## ordered Cd0.8Zn0.2O in R3m, (11-20) surface plane, 7.0 Å film
HISS results
remark: doubtful: it includes the strain energy of another functional's geometry
surface formation energy: 0.8 J m⁻²

## Ga2ZnBa8 in C2/m
r²SCAN+D4 results
ΔH_f: -0.2 eV atom⁻¹

## RhRuZrMg in P4mm, substitutional Sn impurity at the Mg site, 1 in 8
HSE06 results
electronic density of states near the Fermi level (within about 0.4 eV): 0.307 states/eV per atom

## Nb2CN in Cmc21, substitutional S impurity at the N site, 1 in 8
LDA results
electronic density of states near the Fermi level (within about 0.4 eV): 0.502 states/eV per atom

## Al2Ni8NbTa in P-4m2
BEEF-vdW results
electronic density of states near the Fermi level (within about 0.4 eV): 0.877 states/eV per atom

## RuCoAl2 in Pmm2
MS-PBEl results
electronic density of states near the Fermi level (within about 0.4 eV): 0.513 states/eV per atom

## Pd4CuAgSn8 in C2/m
TM results
electronic density of states near the Fermi level (within about 0.4 eV): 0.376 states/eV per atom

## MgAg2GeSe4 in I-4, (100) surface, 8.9 Å film
HISS results
EA: 4.4 eV

## LuLiTe2 in P-3m1, (11-20) surface plane, 8.4 Å film
HSE06 results
valence band maximum below the vacuum level: 5.8 eV

## niobium gallium carbide MAX phase, substitutional Fe impurity at the Ga site, 25% Fe
v2-sregTM results
electronic density of states near the Fermi level (within about 0.4 eV): 0.439 states/eV per atom
spin polarization near the Fermi level: -3.29 %
total magnetic moment per cell: 1.353 μB
maximum spin magnetic moment on a single atom: 1.770 μB

## NbTaTi2O8 in Immm, (0 1 0) surface plane, 9.9 Å film
r2SCAN results
net magnetic moment μ: 0.2 Bohr magnetons per atom

## Pd6ScSb in P4/mmm
PBEsol results
V/N: 16 Å3/atom